DFT results

AgCu4In (F-43m), neutral antisite Cu on the Ag sublattice (Cu_{Ag}), 24-atom cell, chemical potentials of the pure elements; r2SCAN meta-GGA; formation energy E_f: 0.31 eV
YZrN2 (P4/mmm), neutral antisite Zr on the Y sublattice (Zr_{Y}), 32-atom cell, chemical potentials of the pure elements; rev-vdW-DF2 (remark: doubtful: it includes the strain energy of another functional's geometry); formation energy E_f: -0.17 eV
Zr4NbN5 (R-3m), neutral vacant Zr site (Va_{Zr}) (site 2 of 2), 30-atom cell, chemical potentials of the pure elements; DFT (PBEsol); formation energy E_f: 3.65 eV
Sr2CrNbO6 (C2/m), neutral vacant O site (Va_{O}) (5-fold site), 30-atom cell, chemical potentials of the pure elements; r2SCAN+rVV10 (remark: not the ground state; doubtful: it includes the strain energy of another functional's geometry); formation energy E_f: 6.13 eV
Zr4GaSb (P4/mcc), neutral vacant Sb site (Va_{Sb}), 24-atom cell, chemical potentials of the pure elements; HSE06 hybrid DFT (remark: doubtful: it includes the strain energy of another functional's geometry); formation energy E_f: 2.63 eV
ScIrBi (F-43m), neutral Ar interstitial defect (Ar_{i}), 24-atom cell, chemical potentials of the pure elements; WC (remark: doubtful: it includes the strain energy of another functional's geometry); formation energy E_f: 3.76 eV
TiFeSi (P-62m), neutral Fe vacancy, 27-atom cell, from the pure elements; r2SCAN meta-GGA; formation energy E_f: 1.64 eV
Ta4CoSi (P4/mcc), neutral vacant Si site (Va_{Si}), 24-atom cell, chemical potentials of the pure elements; DFT (PBEsol); formation energy E_f: 3.80 eV
CdZn7S7Se (Pm), neutral H interstitial defect (H_{i}), 32-atom cell, chemical potentials of the pure elements; r2SCAN+D3(BJ)-ATM; formation energy E_f: 2.46 eV
TiVAl2 (P4/mmm), neutral vacant Al site (Va_{Al}), 36-atom cell, chemical potentials of the pure elements; HSE06 hybrid DFT (remark: doubtful: it includes the strain energy of another functional's geometry); formation energy E_f: 3.43 eV
Sb3Te2S (P-3m1), neutral B interstitial, 48-atom cell, from the pure elements; r2SCAN+D3(BJ) (remark: doubtful); formation energy E_f: 2.56 eV
Ga4Al2P3Sb3 (Pm), neutral vacant Sb site (Va_{Sb}) (next to 2 Al and 2 Ga), 24-atom cell, chemical potentials of the pure elements; HSE06 hybrid DFT (remark: doubtful: it includes the strain energy of another functional's geometry); formation energy E_f: 3.34 eV